Cu15Te8 (space group P3m1) | r2SCAN+rVV10 | V/N: 18.6 A^3/atom
YLuO3 (space group P3m1) | DFT (r2SCAN) | V/N: 13.1 A^3/atom
Ba4GaGe3 (space group Pmm2) | DFT (r2SCAN) | V/N: 33.7 A^3/atom
Ga4GeAs2S (space group I-42m) | r2SCAN+rVV10 | V/N: 22.2 A^3/atom
Hf4ScN6 (space group Cmcm) | DFT (r2SCAN) | V/N: 12.0 A^3/atom
ordered Hf3Sn0.125Si1.875 (space group Imm2) | DFT (r2SCAN) | V/N: 18.2 A^3/atom
Ba2Zn3Ge5 (space group P-4m2) | DFT (r2SCAN) | V/N: 22.2 A^3/atom
Lu7Y8ScO32 (space group Cm) | DFT (r2SCAN) | V/N: 12.4 A^3/atom